DFT results

| Compound | Symmetry | Case | experimental value | Method | Remark | Result |
|---|---|---|---|---|---|---|
| Cd4S3Se | Pmm2 | - | - | r2SCAN+rVV10 | - | density 5.761 g/cm³; mean distance to the nearest neighbour 2.669 Å; lattice constant a 3.764 Å; lattice constant b 3.835 Å; lattice constant c 12.48 Å; mean distance from the Cd site to its 5 nearest neighbours 2.704 Å |
| triclinic Cs2H2SSe | P-1 | at p = 1.5 GPa | - | r2SCAN meta-GGA | - | density 3.977 g/cm³; mean distance to the nearest neighbour 1.950 Å; shortest distance from S to its first shell of neighbours 1.338 Å; longest distance from S to its first shell of neighbours 1.338 Å; change in volume -19.56 % |
| orthorhombic Na2CuSbS4 | Amm2 | - | - | r2SCAN meta-GGA | - | density 2.971 g/cm³; mean distance to the nearest neighbour 2.435 Å |
| orthorhombic ordered HgSnS0.5Te1.5 | Pmmm | - | - | r2SCAN meta-GGA | - | density 7.724 g/cm³; mean distance to the nearest neighbour 2.955 Å; lattice constant a 4.239 Å; lattice constant b 6.243 Å; lattice constant c 8.558 Å; mean distance from the Hg site to its 6 nearest neighbours 3.049 Å |
| tetragonal Fe3Pt12Cu | P4/mmm | - | - | r2SCAN meta-GGA | not the ground state | density 18.27 g/cm³; mean distance to the nearest neighbour 2.722 Å; lattice constant a 3.889 Å; lattice constant c 15.46 Å; mean distance from the Fe site to its 12 nearest neighbours 2.744 Å |
| cubic WCo2Al | Fm-3m | - | - | GGA-PBEsol | - | density 11.10 g/cm³; mean distance to the nearest neighbour 2.519 Å; lattice constant a 5.816 Å; mean distance from the W site to its 8 nearest neighbours 2.519 Å |
| monoclinic In3NSb2 | Cm | - | - | GGA-PBEsol | - | density 7.128 g/cm³; mean distance to the nearest neighbour 2.408 Å; lattice constant b 5.687 Å; lattice constant c 8.032 Å; mean distance from the N site to its 6 nearest neighbours 2.633 Å |
| Na3MoO4 | I-42m | - | - | r2SCAN meta-GGA | - | density 3.240 g/cm³; mean distance to the nearest neighbour 2.013 Å; lattice constant a 5.502 Å; lattice constant c 7.753 Å; mean distance from the Mo site to its 4 nearest neighbours 1.836 Å |
| orthorhombic Ca2Pt2Hg | Immm | - | - | r2SCAN meta-GGA | - | density 10.01 g/cm³; mean distance to the nearest neighbour 2.804 Å; lattice constant a 4.488 Å; lattice constant b 5.890 Å; lattice constant c 8.424 Å; mean distance from the Hg site to its 4 nearest neighbours 2.774 Å |
| Fr4HgP2 | R-3m | - | - | r2SCAN meta-GGA | - | density 5.773 g/cm³; mean distance to the nearest neighbour 3.135 Å; lattice constant a 6.330 Å; lattice constant c 28.72 Å; mean distance from the Hg site to its 2 nearest neighbours 2.399 Å |
| HgIn4P4Te | R3m | - | - | r2SCAN meta-GGA | - | density 5.525 g/cm³; mean distance to the nearest neighbour 2.573 Å; lattice constant a 4.234 Å; lattice constant c 52.93 Å; mean distance from the Te site to its 4 nearest neighbours 2.823 Å |
| Na2SiS3 | Cmc21 | - | - | HSE06 hybrid DFT | - | density 1.960 g/cm³; mean distance to the nearest neighbour 2.336 Å; lattice constant a 12.96 Å; lattice constant b 7.670 Å; lattice constant c 5.801 Å; mean distance from the Na site to its 4 nearest neighbours 2.828 Å |
| cubic ordered Ta0.5Nb0.5W0.5Mo0.5 | F-43m | +1.5% [001] uniaxial strain | unstrained Ta0.5Nb0.5W0.5Mo0.5 (bcc, Im-3m): density = 13.75 g/cm³ (as-cast, near-equiatomic) | r2SCAN meta-GGA | - | density 13.66 g/cm³; mean distance to the nearest neighbour 2.796 Å; shortest distance from Ta to its first shell of neighbours 2.796 Å; longest distance from Ta to its first shell of neighbours 2.796 Å; mean transverse strain -0.478 % |
| ScBi3Se2Te4 | Imm2 | - | - | r2SCAN meta-GGA | - | density 7.171 g/cm³; mean distance to the nearest neighbour 2.949 Å; lattice constant a 4.056 Å; lattice constant b 6.087 Å; lattice constant c 25.14 Å; mean distance from the Sc site to its 6 nearest neighbours 2.898 Å |
| tetragonal LiAgB2S4 | I-4 | - | - | HSE06 hybrid DFT | - | density 3.569 g/cm³; mean distance to the nearest neighbour 2.074 Å; lattice constant a 5.410 Å; lattice constant c 8.414 Å; mean distance from the Li site to its 4 nearest neighbours 2.452 Å |
| tetragonal AgInSn | P4mm | at p = 4 GPa | - | r2SCAN meta-GGA | - | density 8.660 g/cm³; mean distance to the nearest neighbour 3.029 Å; mean distance from the Ag site to its 12 nearest neighbours 3.069 Å |